Simulation summary

HSE06+BSE run on AgLiTeBr6 (space group R3, #146) finished: binding energy of the first direct exciton = 0.866 eV, optical gap (lowest bright exciton) = 2.377 eV
DFT (PBEsol) run on Li2Zn2AsP (space group Cm), +1.2% uniaxial strain along [100] finished: wavenumber of the lowest-lying optical phonon at the Brillouin zone centre (negative if imaginary) = 84.55 cm⁻¹
HSE06 hybrid DFT run on PdTa2Sb3 (space group P-4m2, #115) finished: wavenumber of the lowest-lying optical phonon at the Brillouin zone centre (negative if imaginary) = 75.84 cm⁻¹
DFT (PBEsol) run on InKCs2BrCl3 (space group Pm, #6) (remark: doubtful) finished: hole effective mass mh* harmonically averaged over directions = 1.244 m₀
PBEsol+D3(BJ)-ATM run on SnHf3Se8 (space group P2, #3) finished: calculated electronic band gap = 0.00 eV
DFT (PBEsol) run on B2GaAl2N5 (space group I-4m2, #119) finished: Hill-averaged shear modulus GH = 159.8 GPa, isotropic Young's modulus in the Voigt–Reuss–Hill (VRH) scheme = 394.9 GPa, C11 = 505.3 GPa, C12 = 50.84 GPa, C13 = 169.0 GPa
r2SCAN+D3(BJ) run on Si2Te3S (space group Cm) finished: CBM effective mass = 0.53 m₀
DFT-LDA run on Sc3Al2GaN6 (space group P3m1) finished: calculated smallest direct gap = 2.819 eV
optB88-vdW run on HgZnS2 (space group Pna21), +2% biaxial strain in the (001) plane, other dimensions held finished: calculated smallest direct gap = 0.604 eV
DFT (PBEsol) run on Al3Ag2CuO6 (space group C2/m, #12) (remark: doubtful) finished: hole effective mass mh* harmonically averaged over directions = 2.977 m₀
HSE06 hybrid DFT run on MnNb2Ta (space group Immm, #71) finished: volume = 16.1 Å^3/atom
HSE06 hybrid DFT run on WPt (space group Pmma), on the lattice of VPt (remark: doubtful: the average over energy may be far from the value at the Fermi level itself, and can even change the other way) finished: density of states within about 0.2 eV of the Fermi energy = 0.367 states/eV per atom